Simulation summary

Within r2SCAN meta-GGA, tetragonal AlLuOY2 (P4/mmm) (at 15 GPa) (remark: without LO-TO splitting) is found to have an ω_max(Γ) of 538 1/cm.

SrAu5Zn (I-4m2) was studied in DFT (PBEsol) (remark: doubtful), where its DOS within ~0.2 eV of EF equals 0.400 states/eV per atom.

trigonal GeS3Se3Sn2 (P3m1) was studied in r2SCAN+D3(BJ)-ATM (remark: doubtful), where its average electronic part of the relative permittivity equals 8.426 and its static refractive index n(0) averaged over directions equals 2.903.

tetragonal CuGeP2 (I-42d) was studied in DFT (PBEsol), where its formation energy per atom equals -0.1 eV atom⁻¹.